Calculated properties

Crystal  Space group  Method  Theoretical band gap [eV]
PbAl2Cl8  C2/c  hybrid DFT (HSE06)  5.33
C26H28Cl2N4O2RuS2  C2  hybrid DFT (HSE06)  3.01